First-principles data

| Compound | Space group | Case | Method | Remark | Result | expt. |
|---|---|---|---|---|---|---|
| CuGaIrRh | F-43m | - | r²SCAN | - | mean atomic volume 13 Å^3/atom | - |
| AlB2Ga2N5 | R3m | - | LDA | - | direction-averaged hole mass mh (harmonic mean) 0.620 mₑ | - |
| ordered MgS0.8Te0.2 | I-4m2 | biaxial ε∥ = +1.5%, (001) plane | SevenNet-0 (machine-learned potential) | - | strain energy Es 1.730 meV per atom; average in-plane stress (tensile positive) 0.719 GPa | - |
| BaMgSr2 | P4/mmm | - | HSE06 | - | DOS near EF (about ±0.2 eV) 1.047 states/eV per atom; average Fermi velocity 3.087 10⁵ m/s; polycrystalline shear modulus in the Voigt-Reuss-Hill approximation 7.51 GPa; Young's modulus (Voigt–Reuss–Hill average) 18.79 GPa; c11 23.19 GPa; c12 3.29 GPa | - |
| Mg3NiO4 | Pm-3m | -3% strain applied along the [110] axis | r2SCAN+rVV10 | - | maximum spin magnetic moment on a single atom 1.562 Bohr magnetons; strain energy Es 8.803 meV per atom; axial stress under uniaxial loading (tensile positive) -10.50 GPa | - |
| BrF2Na | P6_3/mmc | [0001] axis strained by -1.5%, remaining dimensions unchanged | BEEF-vdW | - | theoretical energy band gap 1.6 eV | - |
| Pd2Cd5Au | Cmmm | - | GGA-PBEsol | - | theoretical energy band gap 0.0 eV | - |
| AgF6Ti | P-1 | biaxial ε∥ = +1%, (001) plane | HSE06 | - | minimum optical phonon frequency ω_min at the Γ point (imaginary modes negative) 48.47 cm⁻¹ | - |
| Ag2Au2BaCa | P-3m1 | - | GGA-PBEsol | - | DOS near EF (about ±0.2 eV) 0.301 states/eV per atom; polycrystalline shear modulus in the Voigt-Reuss-Hill approximation 19.40 GPa; Young's modulus (Voigt–Reuss–Hill average) 52.09 GPa; c11 102.7 GPa; c12 70.67 GPa; c13 28.90 GPa | - |
| Mg4S2Se3Zn | Imm2 | biaxial ε∥ = +1.5%, (001) plane | r²SCAN | - | longest Se–X distance (X = first-shell neighbor) 2.583 angstrom; out-of-plane strain normal to (001) -2.083 % | - |
| LiPbRhTi | F-43m | - | WC | - | theoretical lowest direct band-gap energy E_dir 1.357 eV | - |
| Cd2Mg4Se5Te | P1 | -1% strain applied along the [001] axis | r²SCAN | - | εs 8 | - |
| Ca4Cu4SbAs3 | I4mm | at 20 GPa | OFR2 | - | mean atomic volume 16 Å^3/atom | - |
| L12 NiAu3 | Pm-3m | - | r²SCAN | - | E_form 0.1 eV per atom | - |
| SSeSnSr | Pmm2 | - | HSE06 | - | me* 0.30 mₑ | - |
| O6SbScSr2 | I4/m | - | r²SCAN | doubtful: two programs disagree under PBEsol | direction-averaged hole mass mh (harmonic mean) 1.810 mₑ | - |
| LaN2Zr | R-3m | keeping the YZrN2 lattice | r²SCAN | - | intrinsic resistivity at 300 K 14 μΩ-cm | - |
| LaO6SbZr | P312 | - | GGA-PBEsol | - | c33 145.8 GPa; c44 56.59 GPa; Poisson's ratio from the Hill-averaged bulk and shear moduli 0.325; polycrystalline longitudinal sound velocity 5.969 km/s; polycrystalline transverse sound velocity 3.040 km/s; Debye temperature ΘD from the average sound velocity 417.1 K | - |
| Pb2VO4 | I4/mmm | - | LDA | doubtful: it includes the strain energy of another functional's geometry | E_form -1.9 eV per atom | - |
| GeSiTi | F222 | - | r²SCAN | - | intrinsic resistivity at 300 K 14 μΩ-cm | - |
| Ca2Cs4STe3 | Cm | [001]–[010] shear strain: +4.5% | GGA-PBEsol | - | εs 9 | - |
| BiGe2SbSe5 | Cm | +1% strain applied along the [100] axis | HSE06 | - | mean atomic volume 28 Å^3/atom | - |
| α-cristobalite silicon dioxide | - | - | r²SCAN | - | εs 4 | static permittivity 3.81 (cristobalite, ceramic, microwave frequency) |
| Cr3Ge | Pm-3n | biaxial ε∥ = -3%, (111) plane | CHGNet 0.3.0 (machine-learned potential) | - | minimum optical phonon frequency ω_min at the Γ point (imaginary modes negative) 46.75 cm⁻¹ | - |